When trimethylgallium adsorbed on a full inhibitor layer of (dimethylamino)trimethylsilane (bound by SiMe3(NMe2) + H* → SiC3H9* + C2H7N; 2.5 per nm²) on amorphous HfO2 with 6.7 OH/nm² (1.19 nm² surface unit cell) is calculated with HSE06-D3(BJ)//r2SCAN+rVV10 (remark: not checked against measurements; one patch of a glass that a learned potential made), the molecular E_ads, negative for exothermic adsorption is -0.86 eV.